NbSe2IBr (P-1), sheet, 1 layer by r²SCAN-L → electron affinity 4.04 eV
intermetallic Nb₆Mo (C2/m) by r²SCAN+SOC → density of states within about 0.2 eV of the Fermi level 1.201 states/eV per atom
ordered Ba₂Si₀.₅Ge₀.₅ (R3̄m) by OFR2 (remark: doubtful: it includes the strain energy of another functional's geometry) → formation energy -0.46 eV per atom
intermetallic BaSrMgPd (R3m) by AM05 → lowest optical phonon at the zone centre (negative if imaginary) 55.44 cm⁻¹
hafnium cobalt germanide (HfCoGe₂) (P4/nmm) by PET-OMat-S (machine-learned potential) → elastic constant C44 95.01 GPa, Poisson's ratio (Hill average) 0.257, longitudinal speed of sound in a polycrystal 4.828 km/s, transverse speed of sound in a polycrystal 2.762 km/s, elastic Debye temperature 363.4 K
Ge₅Si₂C (Cmm2) by DFT-PBEsol (remark: doubtful) → density of states within about 0.4 eV of the Fermi level 0.117 states/eV per atom
HfTiV10 (C2/m) by PET-OMAD-S (machine-learned potential) → formation energy 0.08 eV per atom
manganese ruthenium antimonide (MnRu₂Sb) (Fm3̄m), Fe_Mn defect, site fraction 1/8 by LDA (VWN) → density of states within about 0.4 eV of the Fermi level 0.646 states/eV per atom, spin polarisation near the Fermi level 57.78 %, net spin moment of the cell 32.87 μB, largest spin moment on one atom 3.487 μB
CaMg5Y4 (P4/mmm) by DFT-HSE06 (remark: doubtful: it includes the strain energy of another functional's geometry) → formation energy -0.13 eV per atom
magnesium cadmium zinc selenide (MgCdZnSe₃) (P6₃mc), (101̄0)-oriented surface, 3.6 Å thin film by DFT-PBEsol → ionization potential 5.67 eV
intermetallic WAl₁₂ (Im3̄), Ti_Al defect, doped with 4.17% titanium by DFT-PBEsol → density of states within about 0.4 eV of the Fermi level 0.400 states/eV per atom
HfZrIr6 (P4/mmm), V substituting for Zr, 1 in 4 by DFT-HSE06 → density of states within about 0.4 eV of the Fermi level 0.474 states/eV per atom
yttrium boride (YB₆) (Pm3̄m) by MACE-MPA-0 (machine-learned potential) → volume 9.9 Å³ per atom
intermetallic MnPdNiGa(100) surface (I4̄m2), 3.8 Å thin film by r²SCAN+rVV10 → net magnetic moment 1.15 μB per atom
WCo3, (100) film, about 8 Å thick ({0001} on the underlying hexagonal axes), with Ir for the outermost Co by DFT-r2SCAN (remark: doubtful) → work function 5.33 eV
Na₅HCl₃F (Cm) by vdW-DF2 → computed band gap 4.13 eV